* glassy InGaZnO4, O atom (bonded to 1 In, 1 Ga and 2 Zn at 1.85 to 2.24 Å), quenched, defect-free, sample ID 2: r2SCAN with semicore states (remark: such values missed their lab check; a learned potential made the glass; the sign means little, as η is near 1) ¹⁷O quadrupolar coupling constant C_Q -2.72 MHz
* the gas-phase dissociative ionization e⁻ + TiF(OH)3 → TiF(OH)2 + OH⁺ + 2 e⁻: B2GP-PLYP-D3(BJ)//ωB97X-D3(BJ) (remark: not checked against measurements) thermochemical threshold Eth(0 K) 17.47 eV
* SiCl2OCH3* → CH3O* + SiCl2* on Si-terminated NbSi2(10-12): RPBE//rev-vdW-DF2 (remark: not checked against measurements) reaction energy relative to isolated adsorbed species, without coadsorbate interactions 0.16 eV
* zinc-blende GaAs [F-43m, #216], substitutional bromine on the arsenic site, with the pure elements as reservoirs: rev-vdW-DF2 with HSE06 band edges (remark: not checked against measurements) defect formation enthalpy with the Fermi energy at midgap 1.21 eV, defect charge state q (EF at midgap) 2 e
* gas-phase dissociative electron attachment e⁻ + RhCp(CO)(py) → Rh(CO)(py)⁻ (rearranged) + Cp, py: pyridine: ωB97M-V//ωB97X-D3(BJ) (remark: not checked against measurements; far from the other functionals) thermochemical threshold Eth(0 K) 1.98 eV
* NiAl(110) (clean surface), As atom (in AsH; bonded to H, and to 2 Ni and 2 Al of the surface) of reacted AsH3 (split into AsH (on Al and Ni) and 2 × H (on Ni)), θ = 1.08 nm⁻²: RPBE ΔSCF on r2SCAN+rVV10 geometries (remark: not checked against measurements; other products may be lower) As 3d5/2 CLS relative to As coordinated to 3 H in an isolated AsH3 molecule, with the pre-adsorption surface work function added -3.25 eV
* gas-phase reaction P(NEt2)3 → P(NHEt)(NEt2)2 + C2H4: transition-state theory on PBE0-D3(BJ) (remark: not checked against measurements) log10 of the first-order rate coefficient at the high-pressure limit, in s⁻¹, at 200 °C -18.1, log10 of the first-order rate coefficient at the high-pressure limit, in s⁻¹, at 300 °C -12.5, log10 of the first-order rate coefficient at the high-pressure limit, in s⁻¹, at 400 °C -8.7
* Al at the Cu(111)/Ta2N(0001) coincidence interface (trigonal Ta2N, Ta-terminated), substitutional at the Cu site under greatest compression, 0.72 nm² per solute, 13:9 supercell matching, rotation 13.9°, in-plane strain in Ta2N of -1.2% and -1.2%: r²SCAN (remark: not checked against measurements; an idealized interface, with no sites tried inside the Ta2N) segregation energy relative to a substitutional site in bulk Cu (negative = favorable segregation) 0.21 eV
* alpha-germanium telluride, Cr replacing Ge (Cr(Ge)), chemical potentials referenced to the elemental phases: r2SCAN+rVV10 with HSE06 band edges (remark: not checked against measurements) defect formation enthalpy with the Fermi energy at midgap -0.15 eV, defect charge state q (EF at midgap) 0.00 e
* bare amorphous Al2O3, reaction SiMe3(NMe2) → SiC4H12N* + CH3* (SiMe3(NMe2) = (dimethylamino)trimethylsilane), 1.11 nm² cell, gas at 10 Pa: transition-state theory on HSE06-D3(BJ)//r2SCAN+rVV10 (remark: r2SCAN+rVV10 missed its lab check on sticking probabilities; one patch of a glass that a learned potential made; with estimated vibrations) activation energy of the reaction from the adsorbed state, from the local Arrhenius slope at 250 °C 0.90 eV, log10 k_fwd (k_fwd in s⁻¹, adsorbed reactant) at 250 °C 3.4, log10 kr (reverse reaction, kr in s⁻¹) at 250 °C -4.4, log10 of the fraction of impinging molecules that react at 250 °C 0.0
* amorphous SiBCN with 8% H (modelled as Si28B24N54C8H10), reaction B-C + H2O → B-OH + H-C of one molecule with one B-C bond, at one 1.55 Å bond picked as typical, with the attacked B bonded to 2 N and 1 C, and the leaving C to 2 B and 2 Si at angles of 99°, 111° and 118° to the bond: r2SCAN+rVV10 (remark: the glass is a bond-switching model; this glass's gap and easiest reactions may be those of defects) zero-point vibrational energy correction for the pre-reactive complex with respect to the separated molecule and glass 0.09 eV, ZPE correction to the barrier measured from the separated reactants (free gas and empty glass) -0.01 eV, zero-point energy correction to the reaction energy (relative to the free gas and the empty glass) 0.14 eV
* m-tantalum trisulfide, r2SCAN-relaxed structure, b < a < c: r2SCAN + spin-orbit coupling + Boltzmann transport with a constant mean free path (remark: not checked against measurements; without dispersion, so weakly bound layers or chains may lie too far apart) three-axis average of the transverse orbital MR at a field-mean free path product of 100 T nm 2.1 %, three-axis average of the transverse orbital MR at a field-mean free path product of 1000 T nm 140 %, longitudinal orbital magnetoresistance Δρ/ρ at Bℓ = 100 T nm, averaged over three axes 0.58 %, longitudinal orbital magnetoresistance Δρ/ρ at Bℓ = 1000 T nm, averaged over three axes 24 %